Cs3Ag3Sb2 [R-3m] was studied in r2SCAN+rVV10 shifted to the HSE06 gap, where its refractive index at 589 nm (across c) equals 3.38 and its refractive index at 589 nm (along c) equals 3.56. Within r2SCAN+rVV10 shifted to the HSE06 gap, C10H12N2O3S [P-1] is found to have a refractive index at 589 nm (at 33° from c) of 1.66, a refractive index at 589 nm (at 42° from b) of 1.90 and a refractive index at 589 nm (at 51° from a) of 2.26. Within r2SCAN+U+rVV10 shifted to the HSE06 gap, rubidium barium chromium chloride (RbBa2Cr2Cl11) [#139] is found to have a refractive index at 589 nm (across c) of 1.84 and a refractive index at 589 nm (along c) of 1.85. indium gallium rhodium oxide (In12Ga4Rh2O15) [#31] was studied in r2SCAN shifted to the HSE06 gap, where its refractive index at 589 nm (along a) equals 2.71, its refractive index at 589 nm (along b) equals 2.96 and its refractive index at 589 nm (along c) equals 3.05.